Calculated properties

Within HSE06, YCd4SbO4 (P4/mmm) (at 2.5 GPa) is found to have a theoretical bandgap of 0.8 eV.
tetragonal PbTiO3 (P4mm) (external pressure of 16 GPa) was studied in HSE06, where its theoretical bandgap equals 2.7 eV.